Computed values

Mg₃SSeTe (100) surface in #44, thickness t = 10.7 Å / GGA-PBEsol / E_vac − E_VBM: 5.5 eV
Ag₂Cu₂Al in #107 / PBE+D4 / density of states N(E) averaged over approximately EF ± 0.2 eV: 0.259 states/eV per atom
Co₃NiPtCu₃Al₈ in #25 / GGA-PBEsol / ρ: 7.056 g/cc / mean nearest-neighbor separation: 2.486 angstrom / lattice constant a: 2.885 angstrom / cell parameter along the b axis: 5.898 angstrom / lattice constant c: 11.58 angstrom / avg. distance from Pt to its 14 NNs: 2.732 angstrom
BaFe₂P₂O₈ (100) surface in #2, thickness t = 8.1 Å / GGA-PBE / E_vac − E_VBM: 4.6 eV
In₂GaAl₃P₆ in #8 / GGA-PBE / formation energy per atom: -0.4 eV per atom
WFeCo₂P₂ (100) surface in #31, thickness t = 3.6 Å / GGA-PBEsol / density of states N(E) averaged over approximately EF ± 0.2 eV: 1.011 states/eV per atom / spin polarisation in the vicinity of the Fermi level: -32.32 % / maximum local spin moment: 2.081 μ_B
CrGaS2Br2 in Pmm2, sheet, 2 layers / rev-vdW-DF2 (remark: doubtful) / electron affinity χ: 5.7 eV
Hf2Zr2SeS3Te4, sheet / GGA-PBE / electron work function: 4.9 eV
CdCuGeO₄ in #26 / MACE-MPA-0 (machine-learned potential) / average volume per atom: 12 Å^3/atom
SnCuO₂ in #99, isolated sheet, N = 4 layers / PBE+D3(BJ) (remark: doubtful) / electron work function: 5.1 eV
pyrite-type OsS2 in Pa-3 / HSE / calculated maximum bandgap in the neighbourhood of the Fermi energy: 0.677 eV / calculated occupied-unoccupied gap: 0.677 eV; vs observed: optical gap 2.0 eV (300 K, direct)
B2 TiRu in Pm-3m / WC / density of states N(E) averaged over approximately EF ± 0.4 eV: 0.301 states/eV per atom
ordered Mo₀.₅W₀.₅SSe in #156, tellurium on the selenium site (TeSe) (next to 3 Mo), 1/8 substitution / r²SCAN (remark: doubtful: it includes the strain energy of another functional's geometry) / ΔE_sub: 0.9 eV
ordered Hf₀.₅Zr₀.₅Se₀.₅S₂.₅ in #6, isolated sheet, N = 2 layers / rev-vdW-DF2 (remark: doubtful) / E_vac − E_VBM: 5.8 eV
CsKAgSbCl₆ in #216 / GGA-PBE (remark: doubtful: it includes the strain energy of another functional's geometry) / formation energy per atom: -1.3 eV per atom
FeNiTe₂ (11-20) surface in #164, thickness t = 7.8 Å / GGA-PBE (remark: doubtful) / density of states N(E) averaged over approximately EF ± 0.2 eV: 0.868 states/eV per atom